| compound | space group | system | expt. | theory | remark | E_form [eV per atom] |
|---|---|---|---|---|---|---|
| WMo5N6 | No. 164 | - | - | PET-OMat-S (machine-learned potential) | - | -0.45 |
| ZrSiGe2 | No. 156 | - | - | PBEsol | - | -0.14 |
| NbSSe | P-3m1 | P-3m1 order with 15% unlike pairs | - | PET-OMat-S (machine-learned potential) | doubtful: it includes the strain energy of another functional's geometry | -0.90 |
| yttrium(III) fluoride (YF3) | No. 225 | - | YF3 (Pnma): formation enthalpy = -1718.8 kJ/mol (298 K) | WC | - | -4.04 |
| Sn2SSe | No. 166 | - | - | PBE | - | -0.42 |
| Ga3Al2P3As2 | No. 44 | - | - | r2SCAN | - | -0.56 |
| yttrium monosilicide (YSi) | No. 221 | - | YSi (Cmcm): formation enthalpy = -135 kJ/mol (298 K) | r2SCAN | doubtful: it includes the strain energy of another functional's geometry | -0.43 |
| Na3PS2Se2 | No. 42 | - | - | PBE | - | -0.83 |
| Hf2Zr2C3N | No. 160 | - | - | PBE | - | -1.21 |
| GaAlS3 | No. 74 | - | - | optB88-vdW | - | -0.88 |
| Cd2SSe | No. 8 | ordered, space group Cm, 44% unlike pairs | - | PET-OMAD-S (machine-learned potential) | - | -0.59 |
| ZnSnO2 | No. 25 | - | - | LDA | doubtful: it includes the strain energy of another functional's geometry | -1.25 |